Calculated properties

At the PET-OMAD-S (machine-learned potential) level, Au2ZnGeSe4 [Pmn2_1] shows a volume of 24 Å³ per atom.

According to HSE06, the Pt-Ag compound Pt2Ag3 [I4/mmm] (in the unit cell of Pt2Pd3) has a computed band gap of 0.0 eV.

According to r2SCAN+rVV10, NiV2Se6 (nickel vanadium selenide) [C2/m] (in the unit cell of NiNb2Se6) has a density of states within about 0.2 eV of the Fermi level of 0.239 states/eV per atom.

At the r2SCAN level, MgZn5Se2Te4 [P3m1] (+0.75% uniaxial strain along [1-100]) shows a computed smallest direct gap of 1.227 eV.